Calculated properties

## tetragonal ScRhGa$_{5}$ [P4/mmm]
r2SCAN results
unit cell dimension a: 4.207 Å
cell parameter along the c axis: 6.639 Å

## Ta3W5 [P4/mmm], (110) surface, 6.8 Å film
PET-MAD-S 1.6 (machine-learned potential) results
surface formation energy: 3.18 J/m2

## monoclinic ordered CrGaSe$_{1.5}$S$_{1.5}$ [Cm]
r2SCAN results
remark: doubtful: it includes the strain energy of another functional's geometry
E$_{f}$: -0.84 eV per atom

## triclinic Na$_{2}$ZrGe$_{2}$SO$_{6}$ [P1], dopants on nearby sites
HSE06 results
unit cell dimension a: 5.707 Å
unit cell dimension b: 7.089 Å
cell parameter along the c axis: 9.894 Å
shortest S···S pair distance d$_{min}$: 3.065 Å

## triclinic ordered HfNbSe$_{1.5}$S$_{0.5}$Te$_{2}$ [P1]
r2SCAN+D3(BJ) results
remark: doubtful: the average over energy may be far from the value at the Fermi level itself, and can even change the other way
N(E) within ~0.4 eV of E$_{F}$: 0.476 states/eV per atom

## tetragonal Hf$_{2}$ZrNi(110) surface [P4/mmm], 11.2 Å slab
LDA results
remark: doubtful: it includes the strain energy of another functional's geometry
surface formation energy: 1.89 J/m2

## Tl2HgSnTe4(100) surface [I-42m], 8.4 Å film
PET-OMAD-S (machine-learned potential) results
surface formation energy: 0.18 J/m2

## trigonal ordered MoVS$_{1.5}$Se$_{2.5}$ [P3m1], iron on the vanadium site (Fe$_{V}$) (next to 6 Se), 1 out of 6
N12 results
remark: doubtful: it includes the strain energy of another functional's geometry
ΔE$_{sub}$: 0.41 eV

## cubic Ce$_{2}$SO$_{3}$ [Pn-3m]
PBEsol results
remark: doubtful
CBM effective mass: 2.37 mₑ

## rhombohedral Cr$_{2}$GaC(11-20) surface [R3m], 7.1 Å slab
PBEsol results
N(E) within ~0.2 eV of E$_{F}$: 0.790 states/eV per atom
spin polarization around the Fermi energy: 21.98 %

## rhombohedral LaGaO3 [R-3c], Cr substituting for Ga, 1 in 8
HSE06 results
unit cell dimension a: 5.526 Å
cell parameter along the c axis: 13.31 Å
doped-site bond distance d$_{avg}$, averaged over the 6 nearest neighbours: 1.975 Å
volumetric strain based on volume per atom: -0.080 %

## Rb2TeBrCl3I2 [Cm]
LAK results
remark: doubtful
CBM effective mass: 0.58 mₑ

## orthorhombic Nb$_{2}$MoGe$_{6}$(001) surface [C222], 20.1 Å slab
HSE06 results
electron work function: 4.20 eV

## orthorhombic MgNiSi(110) surface [Pnma], 10.1 Å slab
r2SCAN results
surface formation energy: 1.78 J/m2

## rhombohedral La$_{2}$Pd$_{6}$B(0001) surface [R-3m], 15.4 Å slab
r2SCAN+SOC results
remark: doubtful: it includes the strain energy of another functional's geometry
surface formation energy: 0.93 J/m2

## tetragonal KNaCdSnS$_{4}$ [I-4], gold on the cadmium site (AuCd), 1 out of 4
r2SCAN+D3(BJ)-ATM results
cell spin magnetic moment: 1 Bohr magnetons
largest single-site spin moment (m$_{max}$): 0.316 Bohr magnetons